{"compound": "Mo3CrC2N2", "space_group": "P3m1, trigonal", "method": "DFT-PBEsol", "remark": "without LO-TO splitting", "highest-frequency Γ mode without LO–TO splitting [cm^-1]": 718}